tetragonal Ru3VSi2 (P4/mmm) by r2SCAN → reflectance (450 nm) 53 %, reflectance (550 nm) 49 %, reflectance (633 nm) 49 %, reflectance (650 nm) 49 %
monoclinic Sn3Rh2Sr2 (C2/m) by r2SCAN → reflectance (450 nm) 45 %, reflectance (550 nm) 45 %, reflectance (633 nm) 45 %, reflectance (650 nm) 46 %
Zr4CoPd (P4/mcc) by r2SCAN → reflectance (450 nm) 53 %, reflectance (550 nm) 58 %, reflectance (633 nm) 62 %, reflectance (650 nm) 63 %
trigonal Lu3As2Se (P-3m1) by r2SCAN → reflectance (450 nm) 31 %, reflectance (550 nm) 27 %, reflectance (633 nm) 24 %, reflectance (650 nm) 22 %
cubic Mn7YO12 (Im-3) by r2SCAN+U → reflectance (450 nm) 13 %, reflectance (550 nm) 10 %, reflectance (633 nm) 6 %, reflectance (650 nm) 10 %
tetragonal GaHfRh2 (P4/mmm) by r2SCAN → reflectance (450 nm) 51 %, reflectance (550 nm) 47 %, reflectance (633 nm) 49 %, reflectance (650 nm) 48 %
tetragonal TaTi4N4 (I4/m) by r2SCAN → reflectance (450 nm) 59 %, reflectance (550 nm) 65 %, reflectance (633 nm) 68 %, reflectance (650 nm) 67 %
orthorhombic YGe2 (Cmcm) by r2SCAN → reflectance (450 nm) 46 %, reflectance (550 nm) 47 %, reflectance (633 nm) 54 %, reflectance (650 nm) 55 %